Calculated properties

Cu₂DyGdO₂Se₂ [P4mm]
functional: r2SCAN
net magnetic moment excluding Dy 4f moments: 0.00 μB per formula unit

Br₄DyGdH₂ [P6̄m2]
functional: r2SCAN+rVV10
net magnetic moment excluding Dy 4f moments: 0.00 μB per formula unit